Simulation summary

crystal & symmetry & experiment & method & result \\
\hline
TiNbTe$_4$ & No. 10 & - & r2SCAN+rVV10 & unscreened Drude ħω_p 3.22 eV; smallest principal Drude plasma energy ħω_p 1.05 eV; first (lowest) plasmon energy 17.73 eV; total solar absorptance of an opaque surface 58 %; daylight transmittance of a 10 nm film 48 %; width of the hyperbolic region 0.14 eV \\
Hf$_6$In$_2$S & No. 225 & - & r2SCAN & electric field gradient V$_{zz}$ at Hf -26.3 ×10²¹ V/m²; EFG asymmetry parameter η at the Hf site 0.00; absolute value of the nuclear quadrupole coupling constant of hafnium 2146 MHz; highest nuclear quadrupole resonance frequency of hafnium 460 MHz; electric field gradient V$_{zz}$ at In 0.00 ×10²¹ V/m²; electric field gradient V$_{zz}$ at S 0.00 ×10²¹ V/m² \\
SiAsTe$_3$ & No. 148 & - & r2SCAN+rVV10 & atomic volume 29.7 Å³/atom \\
BaCoIrAs$_2$ & No. 119 & - & r2SCAN & theoretical electronic band gap 0.00 eV \\
Na$_2$MgHfO$_4$ & No. 10 & - & r2SCAN & hull distance 39 meV/atom; cohesion energy 5.54 eV per atom; density ρ 5.65 g/cm3; DFT+SOC formation energy -2.839 eV per atom \\
Ta$_2$Ni$_3$Pt$_2$ & No. 12 & - & r2SCAN & wavelength of the reflectance dip 600 nm; reflectivity at the dip 50 % \\
silicon(IV) oxide & No. 33 & SiO2 (cristobalite): formation enthalpy = -909.5 kJ/mol (298 K, marked uncertain) & r2SCAN & E$_f$ -3.02 eV per atom \\
TlMoH$_2$Cl$_8$ & No. 2 & - & r2SCAN+U+rVV10 & number of 3p electrons per chlorine atom in filled states 5.3; occupied Cl 3p band centre relative to the VBM -2.21 eV \\
Zn$_3$Co$_2$Al$_4$O$_{12}$ & No. 12 & - & r2SCAN+U & energy spacing of the two uppermost valence bands 0.00 eV \\
RbKNa2Br4 & P2/m & - & HSE06 & theoretical electronic band gap 5.43 eV \\
NaMoF$_6$ & No. 12 & - & r2SCAN+U & local magnetic moment on Mo 0.53 Bohr magnetons \\
CsAgFe$_2$Br$_8$ & No. 147 & - & r2SCAN+U+rVV10 & average QTAIM charge of Cs 0.87 e; average QTAIM charge of Ag 0.57 e; average QTAIM charge of Fe 1.40 e; average QTAIM charge of Br -0.53 e \\